First-principles data

Crystal, Space group, System, Theory, Remark, E_surf [J/m²], measured
TaVW4, P4/mmm, "(1 1 0) surface plane, 8.9-Å-thick slab", r2SCAN, -, 3.28, -
Ca2Sn2AsP, P4mm, "(1 1 0) surface plane, 11.8-Å-thick slab", PBEsol, -, 0.49, -
KSnH, P21/m, "(0 1 0) surface plane, 6.9-Å-thick slab", r2SCAN, -, 0.31, -
RhNiCu2, R-3m, "(11-20) surface plane, 7.7-Å-thick slab", r2SCAN, -, 2.07, -
Pb3S2Se, P21/m, "(0 1 0) surface plane, 8.4-Å-thick slab", LAK, doubtful: it includes the strain energy of another functional's geometry, 0.25, -
MnFePdNi, P3m1, "(11-20) surface plane, 7.7-Å-thick slab", SevenNet-0 (machine-learned potential), -, 1.51, -
PdAl4Si, I41/amd, "(1 1 0) surface plane, 10.5-Å-thick slab", PET-MAD-S 1.6 (machine-learned potential), -, 1.19, -
ScRhCuSi2, I-4m2, "(100) surface, 3.8 Å film", SOGGA, doubtful: it includes the strain energy of another functional's geometry, 1.94, -
NbCu2, I4/mmm, "(1 0 0) surface plane, 8.1-Å-thick slab", PBEsol, -, 2.34, -
TiO2-II, Pbcn, "(110) surface, 10.5 Å film", r2SCAN, -, 1.12, "TiO2 (rutile, P42/mnm): mean surface energy = 2.2 J/m² (anhydrous surface)"
IrNi4Zn5, P4/mmm, "(1 1 0) surface plane, 8.3-Å-thick slab", PET-OMat-S (machine-learned potential), -, 1.47, -
La3Zn2Al, P4/mmm, "(110) surface, 10.4 Å film", optB88-vdW, doubtful: it includes the strain energy of another functional's geometry, 0.90, -